crystal	case	theory	remark	relaxation volume (charge -2, Fermi level at the valence band top) [Å³]	relaxation volume (charge -2, Fermi level at the conduction band bottom) [Å³]
hexagonal GaN	silicon–vacancy defect pair (Si_Ga–V_Ga), in the lowest form on its migration path	HSE06 hybrid DFT	a rival form or path lies close; not checked against measurements	-2.1	-14.3